Relaxed structures from a DFT study of interstitial Ta in Bi3SbTe6 (R-3m)

They can include metastable forms and reference structures, such as a clean host or a free molecule. Learned potentials proposed many of the starting structures, and made any amorphous part.

A periodic cell (Bi18Sb6TaTe36, charge +5), relaxed in DD-RSH-CAM with forces of up to 0.10 eV/Å left:
61
Lattice="-4.3691 -2.5225 -10.4233 8.7383 5.045 -10.4233 0 -15.1351 0" pbc="T T T"
Bi 4.523 -0.087 -18.859
Sb 4.334 -7.538 -18.755
Te 4.345 -10.001 -17.06
Te 2.242 -6.319 -17.09
Te 4.392 -2.533 -17.066
Te 2.294 1.322 -16.981
Te 4.427 2.554 -14.282
Te 0.018 -12.862 -14.173
Te 2.248 -8.827 -14.215
Te 6.53 -8.788 -14.206
Te 0.002 -5.092 -14.214
Te 4.341 -5.135 -14.154
Te 6.585 -1.205 -14.217
Te 1.98 -1.12 -14.174
Bi -2.246 -11.387 -12.462
Bi 2.284 -11.343 -12.526
Bi 0.058 -7.628 -12.466
Sb 4.381 -7.531 -12.535
Bi 2.122 -3.819 -12.46
Bi 6.532 -3.703 -12.466
Bi 4.427 0.083 -12.525
Bi 6.632 3.827 -12.509
Bi -2.144 -3.877 -12.447
Sb -0.042 -0.024 -12.228
Te -2.2 -13.873 -10.376
Te 4.354 -10.156 -10.377
Te 0.007 -10.129 -10.416
Te -2.176 -6.316 -10.437
Te 2.181 -6.299 -10.433
Te 6.548 -6.294 -10.436
Te -4.354 -2.513 -10.426
Te -0.008 -2.536 -10.376
Te 4.338 -2.497 -10.414
Te 6.49 1.281 -10.378
Te 2.208 1.275 -10.319
Sb 4.334 2.502 -8.774
Bi -0.12 -12.714 -8.37
Bi -2.157 -8.886 -8.355
Bi 2.21 -8.738 -8.411
Bi 6.556 -8.653 -8.434
Bi 4.331 -4.992 -8.356
Bi 2.036 -1.313 -8.369
Bi 6.645 -1.283 -8.412
Sb 0.008 -5.089 -8.33
Bi -2.223 -1.283 -8.307
Te 0.017 -7.51 -6.665
Te -0.055 -15.164 -6.558
Te -2.256 -11.399 -6.636
Te 4.371 -7.539 -6.64
Te -2.121 -3.85 -6.637
Te 2.109 -3.822 -6.633
Te 2.133 -11.345 -6.515
Te 4.351 -0.049 -6.516
Ta 4.449 2.567 -5.753
Te -0.038 -10.066 -3.792
Te 0.024 -2.564 -3.783
Te 2.417 -13.737 -3.684
Te 2.093 -6.283 -3.732
Sb 0.037 -5.053 -2.112
Bi -0.061 -12.53 -2.023
Te 0.005 -7.574 -0.009

A periodic cell (Bi18Sb6TaTe36, charge +4, net moment 1 μB), relaxed in DD-RSH-CAM:
61
Lattice="-4.3691 -2.5225 -10.4233 8.7383 5.045 -10.4233 0 -15.1351 0" pbc="T T T"
Bi 4.512 -0.082 -18.867
Sb 4.341 -7.535 -18.758
Te 4.347 -10 -17.071
Te 2.238 -6.317 -17.097
Te 4.392 -2.526 -17.071
Te 2.314 1.334 -16.969
Te 4.425 2.553 -14.265
Te 0.01 -12.84 -14.161
Te 2.252 -8.827 -14.199
Te 6.524 -8.79 -14.196
Te 0.001 -5.092 -14.222
Te 6.588 -1.201 -14.198
Te 1.996 -1.137 -14.161
Te 4.345 -5.132 -14.15
Bi -2.244 -11.372 -12.474
Bi 2.286 -11.343 -12.495
Bi 0.057 -7.62 -12.468
Sb 4.382 -7.545 -12.502
Bi -2.141 -3.841 -12.477
Bi 2.136 -3.825 -12.472
Bi 6.538 -3.708 -12.468
Bi 4.427 0.085 -12.494
Bi 6.624 3.826 -12.487
Sb -0.04 -0.023 -12.244
Te -2.197 -13.872 -10.378
Te 4.36 -10.161 -10.375
Te 0.008 -10.128 -10.416
Te -2.176 -6.306 -10.437
Te 2.181 -6.299 -10.435
Te 6.557 -6.3 -10.435
Te -4.347 -2.509 -10.426
Te -0.007 -2.534 -10.378
Te 4.339 -2.496 -10.415
Te 2.138 1.234 -10.395
Te 6.488 1.288 -10.376
Sb 4.261 2.459 -8.638
Bi -0.106 -12.71 -8.377
Bi -2.159 -8.874 -8.366
Bi 2.221 -8.758 -8.417
Bi 6.553 -8.665 -8.441
Bi 4.343 -5 -8.367
Bi 2.046 -1.304 -8.376
Bi 6.635 -1.266 -8.419
Sb 0.013 -5.083 -8.332
Bi -2.209 -1.275 -8.32
Te 0.018 -7.514 -6.671
Te -2.253 -11.391 -6.641
Te 4.377 -7.543 -6.646
Te -2.12 -3.848 -6.645
Te 2.119 -3.825 -6.639
Te -0.04 -15.156 -6.549
Te 2.133 -11.34 -6.536
Te 4.356 -0.052 -6.54
Ta 4.482 2.586 -5.692
Te 2.346 -13.776 -3.781
Te -0.037 -10.068 -3.802
Te 0.018 -2.568 -3.77
Te 2.098 -6.283 -3.727
Bi -0.029 -12.546 -2.052
Sb 0.026 -5.046 -2.079
Te 0.005 -7.574 -0.012

A periodic cell (Bi18Sb6TaTe36, charge +3), relaxed in DD-RSH-CAM:
61
Lattice="-4.3691 -2.5225 -10.4233 8.7383 5.045 -10.4233 0 -15.1351 0" pbc="T T T"
Bi 4.483 -0.066 -18.851
Sb 4.346 -7.542 -18.762
Te 4.351 -10.002 -17.079
Te 2.247 -6.317 -17.108
Te 4.385 -2.526 -17.076
Te 2.37 1.368 -16.88
Te 0.011 -12.816 -14.155
Te 2.263 -8.818 -14.171
Te 6.51 -8.796 -14.182
Te -0.001 -5.089 -14.236
Te 2.013 -1.151 -14.155
Te 6.603 -1.199 -14.171
Te 4.449 2.569 -14.234
Te 4.351 -5.149 -14.149
Bi -2.244 -11.35 -12.505
Bi 2.301 -11.335 -12.458
Bi 0.039 -7.623 -12.469
Bi -2.148 -3.783 -12.541
Bi 2.155 -3.837 -12.505
Bi 6.526 -3.723 -12.468
Bi 4.441 0.093 -12.46
Bi 6.633 3.829 -12.453
Sb 4.395 -7.572 -12.437
Sb 0.002 0.002 -12.228
Te 2.051 1.184 -10.502
Te -2.195 -13.867 -10.379
Te 4.364 -10.159 -10.381
Te 0.007 -10.124 -10.424
Te -2.189 -6.283 -10.43
Te 2.178 -6.302 -10.436
Te 6.571 -6.321 -10.43
Te -4.337 -2.504 -10.43
Te 0 -2.535 -10.379
Te 4.343 -2.5 -10.423
Te 6.491 1.291 -10.382
Bi -0.102 -12.707 -8.397
Bi -2.157 -8.845 -8.392
Bi 2.227 -8.76 -8.435
Bi 6.553 -8.697 -8.426
Bi 4.368 -5.012 -8.392
Bi 2.051 -1.303 -8.397
Bi 6.634 -1.259 -8.436
Sb 4.161 2.402 -8.397
Sb 0.01 -5.077 -8.34
Bi -2.212 -1.276 -8.349
Te -2.251 -11.382 -6.662
Te 4.374 -7.55 -6.652
Te 0.021 -7.507 -6.684
Te -2.117 -3.843 -6.657
Te 2.124 -3.826 -6.663
Te -0.04 -0.023 -6.572
Te 2.134 -11.332 -6.537
Te 4.361 -0.053 -6.538
Ta 4.521 2.611 -5.623
Te 2.239 1.292 -3.947
Te -0.038 -10.068 -3.812
Te 0.006 -2.577 -3.76
Te 2.085 -6.27 -3.727
Bi 0.019 -12.58 -2.117
Sb 0.008 -5.021 -2.015
Te 0 -7.575 -0.013

A periodic cell (Bi18Sb6TaTe36, charge +2, net moment 1 μB), relaxed in DD-RSH-CAM:
61
Lattice="-4.3691 -2.5225 -10.4233 8.7383 5.045 -10.4233 0 -15.1351 0" pbc="T T T"
Sb 4.346 -7.552 -18.788
Bi 4.43 -0.043 -18.794
Te 4.357 -9.997 -17.075
Te 2.236 -6.326 -17.12
Te 4.375 -2.525 -17.059
Te 2.383 1.375 -16.88
Te 4.446 2.566 -14.252
Te 0.024 -12.778 -14.173
Te 2.261 -8.807 -14.172
Te 6.52 -8.793 -14.188
Te -0.003 -5.097 -14.242
Te 4.351 -5.138 -14.157
Te 2.054 -1.156 -14.173
Te 6.61 -1.206 -14.173
Bi -2.265 -11.345 -12.486
Bi 2.307 -11.326 -12.465
Bi 0.017 -7.606 -12.462
Bi 2.148 -3.856 -12.485
Bi -2.147 -3.782 -12.536
Bi 6.53 -3.751 -12.461
Bi 4.452 0.094 -12.466
Bi 6.618 3.821 -12.461
Sb 4.394 -7.575 -12.436
Sb 0.052 0.03 -12.264
Te 2.194 -6.3 -10.459
Te 2.084 1.203 -10.492
Te -2.19 -13.873 -10.386
Te 0.012 -10.134 -10.43
Te 4.375 -10.145 -10.39
Te -2.185 -6.28 -10.447
Te 6.576 -6.319 -10.445
Te -4.337 -2.503 -10.434
Te -0.004 -2.527 -10.387
Te 4.337 -2.489 -10.428
Te 6.509 1.293 -10.391
Bi -0.099 -12.699 -8.403
Bi -2.184 -8.838 -8.407
Bi 2.218 -8.81 -8.41
Bi 6.548 -8.755 -8.367
Sb 0.001 -5.073 -8.366
Bi 4.362 -5.039 -8.407
Bi -2.2 -1.269 -8.352
Bi 2.059 -1.304 -8.402
Bi 6.588 -1.241 -8.412
Sb 4.189 2.418 -8.316
Te -2.255 -11.373 -6.678
Te 0.007 -7.512 -6.697
Te -2.112 -3.84 -6.654
Te 2.13 -3.835 -6.677
Te -0.027 -15.149 -6.568
Te 4.371 -7.558 -6.635
Te 2.09 -11.318 -6.53
Te 4.351 -0.098 -6.532
Ta 4.497 2.596 -5.552
Te 2.247 -13.836 -3.964
Te -0.043 -10.069 -3.82
Te 0.013 -2.57 -3.765
Te 2.094 -6.276 -3.735
Bi 0.02 -12.58 -2.111
Sb 0.005 -5.021 -2.016
Te 0.01 -7.563 -0.035

A periodic cell (Bi18Sb6TaTe36, charge +1, net moment 2 μB), relaxed in DD-RSH-CAM:
61
Lattice="-4.3691 -2.5225 -10.4233 8.7383 5.045 -10.4233 0 -15.1351 0" pbc="T T T"
Sb 4.342 -7.559 -18.799
Bi 4.392 -0.032 -18.795
Te 4.348 -10.014 -17.09
Te 2.223 -6.316 -17.115
Te 4.375 -2.522 -17.039
Te 2.331 1.346 -16.907
Te -0.008 -5.104 -14.255
Te 0.039 -12.79 -14.168
Te 2.268 -8.809 -14.18
Te 6.518 -8.765 -14.202
Te 4.345 -5.081 -14.205
Te 6.611 -1.198 -14.179
Te 2.053 -1.136 -14.168
Te 4.44 2.562 -14.244
Bi -2.241 -11.356 -12.516
Bi 2.317 -11.32 -12.45
Bi 0.008 -7.612 -12.481
Bi -2.136 -3.806 -12.508
Bi 2.152 -3.829 -12.517
Bi 6.521 -3.755 -12.481
Bi 6.62 3.821 -12.486
Sb 4.392 -7.574 -12.436
Bi 4.464 0.101 -12.448
Sb 0.063 0.036 -12.251
Te 4.385 -10.067 -10.48
Te 2.192 -6.294 -10.459
Te 6.579 1.264 -10.479
Te -2.202 -13.867 -10.378
Te 0.008 -10.136 -10.427
Te -2.185 -6.292 -10.449
Te 6.566 -6.313 -10.449
Te -4.342 -2.507 -10.43
Te -0.003 -2.541 -10.379
Te 4.335 -2.492 -10.426
Te 2.132 1.231 -10.431
Bi -0.087 -12.685 -8.385
Bi -2.197 -8.848 -8.401
Bi 2.217 -8.784 -8.414
Bi 6.537 -8.793 -8.371
Sb -0.005 -5.071 -8.376
Bi 4.348 -5.045 -8.403
Bi -2.187 -1.263 -8.362
Bi 2.08 -1.299 -8.382
Bi 6.608 -1.254 -8.412
Sb 4.267 -12.668 -8.219
Te -2.272 -11.376 -6.665
Te 0.011 -7.528 -6.693
Te -2.128 -3.84 -6.667
Te 2.122 -3.849 -6.666
Te -0.023 -15.147 -6.562
Te 4.372 -7.56 -6.616
Te 2.055 -11.29 -6.545
Te 4.36 -0.146 -6.541
Ta 4.377 2.525 -5.482
Te 2.243 -13.837 -3.878
Te -0.051 -10.07 -3.832
Te 2.139 -6.307 -3.78
Te 0.039 -2.586 -3.777
Bi 0.003 -12.56 -2.085
Sb 0.004 -5.022 -2.011
Te 0.014 -7.568 -0.035

A periodic cell (Bi18Sb6TaTe36, net moment 1 μB), relaxed in DD-RSH-CAM:
61
Lattice="-4.3691 -2.5225 -10.4233 8.7383 5.045 -10.4233 0 -15.1351 0" pbc="T T T"
Sb 4.34 -7.565 -18.792
Bi 4.385 -0.018 -18.789
Te 4.342 -10.014 -17.078
Te 2.21 -6.315 -17.1
Te 4.369 -2.521 -17.047
Te 2.3 1.327 -16.9
Te -0.009 -5.115 -14.252
Te 0.042 -12.794 -14.207
Te 2.265 -8.8 -14.186
Te 6.522 -8.761 -14.206
Te 4.339 -5.083 -14.213
Te 6.618 -1.205 -14.186
Te 2.05 -1.129 -14.211
Te 4.439 2.563 -14.243
Bi -2.252 -11.354 -12.496
Bi 2.302 -11.323 -12.456
Bi -0.006 -7.606 -12.479
Bi -2.134 -3.794 -12.503
Bi 2.149 -3.839 -12.497
Bi 6.518 -3.771 -12.479
Bi 4.453 0.089 -12.456
Bi 6.613 3.819 -12.482
Sb 4.391 -7.568 -12.444
Sb 0.085 0.049 -12.274
Te 4.379 -10.067 -10.483
Te -2.176 -6.291 -10.457
Te 2.196 -6.279 -10.477
Te 6.571 -6.306 -10.459
Te 6.576 1.261 -10.483
Te -2.202 -13.87 -10.36
Te 0.011 -10.154 -10.429
Te -4.335 -2.503 -10.434
Te -0.004 -2.541 -10.359
Te 4.323 -2.48 -10.428
Te 2.14 1.234 -10.422
Bi -0.065 -12.666 -8.383
Bi -2.2 -8.844 -8.397
Bi 2.205 -8.791 -8.418
Bi 6.546 -8.808 -8.367
Sb -0.01 -5.071 -8.369
Bi 4.348 -5.05 -8.398
Bi -2.175 -1.257 -8.357
Bi 2.109 -1.29 -8.379
Bi 6.592 -1.258 -8.416
Sb 4.286 -12.653 -8.215
Te -2.283 -11.365 -6.659
Te 0.004 -7.543 -6.674
Te 2.126 -3.865 -6.657
Te -2.131 -3.846 -6.653
Te 4.37 -7.568 -6.625
Te -0.01 -0.006 -6.565
Te 2.048 -11.266 -6.514
Te 4.374 -0.165 -6.506
Ta 4.37 2.522 -5.502
Te 2.27 1.309 -3.889
Te -0.061 -10.063 -3.83
Te 2.135 -6.311 -3.787
Te 0.043 -2.583 -3.779
Bi 0.014 -12.564 -2.083
Sb 0.008 -5.025 -2.02
Te 0.027 -7.57 -0.052

A periodic cell (Bi18Sb6TaTe36, charge -3), relaxed in DD-RSH-CAM:
61
Lattice="-4.3691 -2.5225 -10.4233 8.7383 5.045 -10.4233 0 -15.1351 0" pbc="T T T"
Sb 4.442 -7.58 -18.843
Bi 4.276 0.023 -18.772
Te 4.331 -10.011 -17.113
Te 2.208 -6.306 -17.032
Te 4.415 -2.529 -17.015
Te 2.197 -13.86 -16.86
Te 2.077 -1.202 -14.38
Te 0.02 -12.738 -14.342
Te 4.511 2.606 -14.311
Te 2.267 -8.724 -14.208
Te 6.538 -8.729 -14.171
Te 0.03 -5.14 -14.204
Te 4.363 -5.056 -14.199
Te 6.701 -1.251 -14.216
Sb 0.035 0.013 -12.554
Bi 4.458 0.101 -12.573
Bi -2.227 -11.329 -12.492
Bi 2.322 -11.311 -12.525
Bi 6.611 -11.307 -12.467
Bi 2.174 -3.817 -12.463
Bi -2.111 -3.738 -12.507
Bi -0.013 -7.615 -12.415
Sb 4.418 -7.572 -12.427
Bi 6.498 -3.782 -12.393
Te 2.037 1.15 -10.851
Te 6.535 1.229 -10.557
Te -4.298 -10.084 -10.461
Te 4.348 -10.116 -10.526
Te 2.217 -6.247 -10.457
Te -4.344 -17.639 -10.425
Te 0.077 -10.2 -10.4
Te -2.188 -6.266 -10.447
Te 6.577 -6.322 -10.439
Te 4.296 -2.41 -10.363
Te -2.166 -13.831 -10.321
Te 0.022 -2.532 -10.313
Bi -2.188 -16.372 -8.406
Bi -2.132 -8.847 -8.36
Bi 2.214 -8.709 -8.405
Sb -0.015 -5.001 -8.413
Bi 4.387 -5.005 -8.359
Bi 6.685 -1.325 -8.388
Bi 6.535 -8.907 -8.342
Bi 2.157 -1.123 -8.307
Bi 0.338 -12.687 -8.213
Sb 3.583 2.017 -8.1
Te -2.243 -11.391 -6.681
Te -2.162 -3.848 -6.689
Te 2.107 -3.828 -6.668
Te 0.028 -7.536 -6.631
Te 4.386 -7.536 -6.588
Te -0.104 -15.178 -6.483
Te 4.515 -0.238 -6.411
Te 2.057 -11.007 -6.29
Ta 4.226 -12.666 -5.478
Te 2.098 -13.909 -4.104
Te 2.193 -6.301 -3.803
Te 0.064 -2.583 -3.755
Te -0.111 -10.005 -3.747
Bi 0.105 -12.553 -2.029
Sb 0.004 -4.999 -1.994

A periodic cell (Bi18Sb6TaTe36, charge -2, net moment 1 μB), relaxed in DD-RSH-CAM:
61
Lattice="-4.3691 -2.5225 -10.4233 8.7383 5.045 -10.4233 0 -15.1351 0" pbc="T T T"
Sb 4.365 -7.585 -18.823
Bi 4.309 0.054 -18.723
Te 4.342 -9.99 -17.079
Te 2.196 -6.33 -17.054
Te 4.343 -2.519 -17.011
Te 2.326 -13.753 -16.736
Te 0.04 -12.828 -14.264
Te 0.004 -5.116 -14.274
Te 2.01 -1.132 -14.296
Te 2.267 -8.799 -14.172
Te 6.528 -8.754 -14.179
Te 4.347 -5.106 -14.205
Te 6.612 -1.218 -14.182
Te 4.51 2.597 -14.213
Bi -2.228 -11.343 -12.539
Bi -0.038 -7.589 -12.473
Bi -2.141 -3.765 -12.547
Bi 2.143 -3.823 -12.498
Bi 4.434 0.081 -12.484
Bi 2.306 -11.323 -12.445
Sb 4.399 -7.565 -12.433
Bi 6.52 -3.808 -12.439
Bi 6.64 3.828 -12.441
Sb 0.079 -15.084 -12.335
Te 2.064 -13.938 -10.467
Te -4.297 -10.096 -10.498
Te -2.193 -6.261 -10.468
Te 2.195 -6.251 -10.485
Te 6.589 -6.324 -10.453
Te 6.603 1.219 -10.505
Te -4.312 -17.612 -10.403
Te 0.019 -10.149 -10.433
Te 4.372 -10.13 -10.447
Te 4.3 -2.479 -10.406
Te -2.205 -13.842 -10.342
Te -0.021 -2.575 -10.341
Bi -2.176 -16.369 -8.366
Bi -2.194 -8.805 -8.38
Bi 2.191 -8.752 -8.397
Sb -0.039 -5.06 -8.391
Bi 4.365 -5.069 -8.372
Bi 2.099 -1.317 -8.373
Bi 6.656 -1.336 -8.431
Bi -0.013 -12.603 -8.308
Bi 6.561 -8.876 -8.32
Sb 4.24 2.256 -8.323
Te -2.292 -11.338 -6.651
Te 4.366 -7.582 -6.573
Te -0.013 -7.544 -6.63
Te 2.105 -3.879 -6.635
Te -2.136 -3.841 -6.643
Te 4.428 -0.155 -6.59
Te -0.001 -15.119 -6.538
Te 2.033 -11.148 -6.434
Ta 4.322 -12.589 -5.627
Te 2.25 1.288 -4.042
Te -0.092 -10.027 -3.828
Te 2.182 -6.324 -3.844
Te 0.036 -2.591 -3.794
Bi 0.068 -12.559 -2.088
Sb 0.005 -5.011 -2.016

A periodic cell (Bi18Sb6TaTe36, charge +3, net moment 2 μB), relaxed in DD-RSH-CAM:
61
Lattice="-4.3691 -2.5225 -10.4233 8.7383 5.045 -10.4233 0 -15.1351 0" pbc="T T T"
Sb 4.333 -7.543 -18.773
Bi 4.46 -0.056 -18.813
Te 4.353 -9.993 -17.061
Te 2.229 -6.319 -17.104
Te 4.383 -2.527 -17.065
Te 2.317 1.336 -16.988
Te 4.427 2.555 -14.277
Te 0.025 -12.796 -14.155
Te 2.253 -8.811 -14.191
Te 6.527 -8.785 -14.204
Te 0.002 -5.094 -14.233
Te 4.343 -5.128 -14.163
Te 6.604 -1.209 -14.192
Te 2.04 -1.146 -14.155
Bi -2.268 -11.36 -12.459
Bi 2.303 -11.327 -12.481
Bi 0.03 -7.608 -12.464
Sb 4.381 -7.543 -12.488
Bi 2.135 -3.851 -12.459
Bi -2.148 -3.842 -12.482
Bi 6.535 -3.737 -12.464
Bi 4.449 0.09 -12.48
Bi 6.618 3.82 -12.495
Sb 0.005 0.003 -12.259
Te -2.175 -6.3 -10.451
Te 2.197 -6.301 -10.458
Te 6.563 -6.302 -10.451
Te -2.195 -13.878 -10.377
Te 4.375 -10.151 -10.383
Te 0.015 -10.135 -10.429
Te -4.345 -2.508 -10.436
Te -0.01 -2.529 -10.377
Te 4.339 -2.487 -10.426
Te 2.153 1.243 -10.396
Te 6.505 1.296 -10.382
Sb 4.265 2.462 -8.537
Bi -0.109 -12.706 -8.391
Bi -2.18 -8.864 -8.385
Bi 2.217 -8.807 -8.406
Bi 6.55 -8.723 -8.388
Bi 4.342 -5.023 -8.385
Bi 2.049 -1.308 -8.39
Bi 6.59 -1.245 -8.408
Sb 0.003 -5.089 -8.349
Bi -2.21 -1.275 -8.324
Te -2.262 -11.381 -6.658
Te 0.01 -7.522 -6.681
Te 2.121 -3.836 -6.658
Te -0.034 -15.153 -6.556
Te 2.123 -11.339 -6.576
Te 4.372 -7.55 -6.64
Te -2.11 -3.845 -6.639
Te 4.353 -0.059 -6.577
Ta 4.47 2.58 -5.558
Te 2.346 -13.777 -3.797
Te -0.04 -10.065 -3.811
Te 0.024 -2.568 -3.78
Te 2.099 -6.287 -3.74
Bi -0.033 -12.551 -2.058
Sb 0.026 -5.047 -2.066
Te 0.01 -7.559 -0.034

A periodic cell (Bi18Sb6TaTe36, charge +1, net moment 4 μB), relaxed in DD-RSH-CAM:
61
Lattice="-4.3691 -2.5225 -10.4233 8.7383 5.045 -10.4233 0 -15.1351 0" pbc="T T T"
Sb 4.348 -7.572 -18.784
Bi 4.394 -0.067 -18.829
Te 4.344 -10.016 -17.082
Te 2.231 -6.31 -17.1
Te 2.22 1.282 -17.053
Te 4.4 -2.53 -17.036
Te 4.421 2.553 -14.254
Te 0.029 -12.774 -14.18
Te 2.261 -8.813 -14.192
Te 6.517 -8.767 -14.191
Te 0.002 -5.093 -14.247
Te 4.346 -5.091 -14.181
Te 2.062 -1.153 -14.182
Te 6.606 -1.202 -14.191
Bi -2.248 -11.342 -12.474
Bi 2.28 -11.338 -12.474
Bi 0.029 -7.611 -12.486
Bi -2.132 -3.851 -12.46
Bi 2.16 -3.843 -12.476
Bi 6.532 -3.737 -12.487
Bi 4.429 0.076 -12.473
Bi 6.601 3.81 -12.487
Sb 4.385 -7.573 -12.446
Sb 0.022 0.011 -12.282
Te 4.375 -10.078 -10.456
Te 6.566 1.261 -10.455
Te -2.202 -13.868 -10.375
Te 0.023 -10.129 -10.422
Te -2.174 -6.31 -10.437
Te 2.196 -6.295 -10.444
Te 6.556 -6.295 -10.438
Te -4.352 -2.512 -10.427
Te -0.004 -2.541 -10.375
Te 4.347 -2.483 -10.423
Te 2.178 1.257 -10.39
Sb 4.319 -12.638 -8.455
Bi -0.079 -12.69 -8.383
Bi -2.181 -8.869 -8.372
Bi 6.508 -8.772 -8.405
Bi 2.215 -8.75 -8.419
Sb -0.015 -5.06 -8.361
Bi 4.337 -5.021 -8.373
Bi 2.077 -1.291 -8.383
Bi 6.636 -1.271 -8.419
Bi -2.203 -1.272 -8.348
Te 0.018 -7.524 -6.675
Te -2.133 -3.843 -6.657
Te -2.253 -11.385 -6.647
Te 2.161 -11.35 -6.638
Te 4.376 -7.534 -6.613
Te 2.123 -3.827 -6.646
Te -0.028 -0.015 -6.57
Te 4.36 -0.023 -6.637
Ta 4.36 2.516 -5.402
Te -0.037 -10.068 -3.824
Te 2.132 -6.301 -3.757
Te 0.036 -2.587 -3.766
Te 2.287 -13.812 -3.747
Bi -0.032 -12.535 -2.037
Sb 0.003 -5.03 -2.022
Te 0.014 -7.564 -0.02

A periodic cell (Bi18Sb6TaTe36, charge +1, net moment 2 μB), relaxed in DD-RSH-CAM with forces of up to 0.13 eV/Å left:
61
Lattice="-4.3691 -2.5225 -10.4233 8.7383 5.045 -10.4233 0 -15.1351 0" pbc="T T T"
Sb 4.345 -7.565 -18.804
Bi 4.398 -0.036 -18.809
Te 4.354 -10.009 -17.099
Te 2.237 -6.32 -17.122
Te 4.371 -2.522 -17.048
Te 2.31 1.334 -16.955
Te 0.025 -12.768 -14.178
Te 2.268 -8.807 -14.172
Te 6.512 -8.768 -14.193
Te -0.008 -5.114 -14.225
Te 4.342 -5.083 -14.2
Te 2.063 -1.162 -14.177
Te 6.615 -1.199 -14.172
Te 4.443 2.565 -14.223
Bi -2.245 -11.347 -12.498
Bi 0.011 -7.624 -12.475
Bi -2.144 -3.835 -12.476
Bi 2.159 -3.838 -12.499
Bi 6.51 -3.746 -12.476
Bi 6.619 3.822 -12.476
Bi 2.302 -11.33 -12.442
Sb 4.391 -7.571 -12.437
Bi 4.447 0.092 -12.441
Sb 0.055 0.032 -12.292
Te 4.382 -10.054 -10.486
Te 2.196 -6.295 -10.459
Te 6.59 1.255 -10.484
Te -2.192 -13.871 -10.392
Te 0.007 -10.132 -10.425
Te -2.184 -6.294 -10.449
Te 6.565 -6.311 -10.449
Te -4.346 -2.509 -10.427
Te -0.001 -2.531 -10.392
Te 4.337 -2.496 -10.425
Te 2.147 1.239 -10.425
Bi -0.064 -12.678 -8.393
Bi -2.194 -8.855 -8.393
Bi 2.209 -8.793 -8.41
Bi 6.537 -8.786 -8.387
Sb -0.01 -5.067 -8.381
Bi 4.341 -5.039 -8.393
Bi -2.192 -1.265 -8.375
Bi 2.098 -1.283 -8.392
Bi 6.595 -1.257 -8.409
Sb 4.29 -12.655 -8.249
Te -2.271 -11.379 -6.674
Te 0.014 -7.515 -6.699
Te -2.122 -3.837 -6.676
Te 2.116 -3.845 -6.674
Te 4.371 -7.565 -6.625
Te -0.017 -0.01 -6.584
Te 2.052 -11.27 -6.547
Te 4.373 -0.159 -6.542
Ta 4.365 2.519 -5.494
Te -0.063 -10.062 -3.802
Te 2.137 -6.31 -3.775
Te 0.032 -2.589 -3.77
Te 2.273 1.312 -3.818
Bi -0.024 -12.552 -2.054
Sb 0.008 -5.024 -2.014
Te 0.015 -7.562 -0.036

A periodic cell (Bi18Sb6TaTe36, charge -1, net moment 2 μB), relaxed in DD-RSH-CAM:
61
Lattice="-4.3691 -2.5225 -10.4233 8.7383 5.045 -10.4233 0 -15.1351 0" pbc="T T T"
Sb 4.346 -7.585 -18.812
Bi 4.349 0.014 -18.735
Te 4.346 -9.998 -17.068
Te 2.217 -6.32 -17.1
Te 4.359 -2.528 -17.04
Te 2.342 1.353 -16.78
Te -0.009 -5.128 -14.261
Te 0.013 -12.766 -14.239
Te 2.256 -8.793 -14.183
Te 6.526 -8.774 -14.193
Te 4.339 -5.079 -14.227
Te 2.062 -1.168 -14.243
Te 6.619 -1.216 -14.184
Te 4.502 2.6 -14.241
Bi -2.263 -11.354 -12.491
Bi 2.305 -11.324 -12.473
Bi -0.029 -7.599 -12.47
Bi -2.131 -3.764 -12.525
Bi 2.142 -3.849 -12.491
Bi 6.514 -3.795 -12.471
Bi 4.454 0.092 -12.473
Sb 4.396 -7.574 -12.439
Bi 6.626 3.827 -12.44
Sb 0.113 0.063 -12.327
Te 4.37 -10.085 -10.467
Te -2.188 -6.274 -10.454
Te 2.199 -6.279 -10.481
Te 6.579 -6.324 -10.455
Te 2.091 1.206 -10.476
Te 6.558 1.261 -10.467
Te -2.185 -13.868 -10.354
Te 0.014 -10.164 -10.439
Te -4.313 -2.489 -10.416
Te 0.004 -2.529 -10.352
Te 4.314 -2.473 -10.439
Bi -2.195 -8.827 -8.4
Bi 2.191 -8.781 -8.428
Sb -0.026 -5.056 -8.386
Bi 4.366 -5.057 -8.402
Bi -2.173 -1.256 -8.373
Bi 6.597 -1.277 -8.429
Sb 4.162 -12.73 -8.256
Bi -0.045 -12.649 -8.348
Bi 6.556 -8.852 -8.314
Bi 2.129 -1.284 -8.346
Te -2.285 -11.362 -6.653
Te 0.003 -7.533 -6.673
Te 4.359 -7.572 -6.616
Te -2.119 -3.851 -6.642
Te 2.128 -3.869 -6.649
Te 2.066 -11.221 -6.481
Te 4.423 -0.171 -6.481
Te -0.008 -0.003 -6.546
Ta 4.386 2.531 -5.537
Te 2.214 -13.853 -4.013
Te -0.07 -10.059 -3.84
Te 2.141 -6.313 -3.803
Te 0.034 -2.572 -3.767
Bi 0.04 -12.576 -2.102
Sb 0.006 -5.018 -2.016
Te 0.03 -7.567 -0.057
